r²SCAN predicts that AgDySe₂ in P2₁2₁2₁, No. 19 (remark: without LO-TO splitting) has a highest Γ-point phonon frequency of 207 cm-1.

r2SCAN+U predicts that NiSrP₂O₇ in P2₁/c, No. 14 (remark: without LO-TO splitting) has a highest Γ-point phonon frequency of 1181 cm-1.

r2SCAN+U gives CuMn₂P₃O₁₂ in P-1, No. 2 (remark: without LO-TO splitting) a highest Γ-point phonon frequency of 1201 cm-1.

r²SCAN predicts that GaScO₃ in R-3, No. 148 (remark: without LO-TO splitting) has a highest Γ-point phonon frequency of 678 cm-1.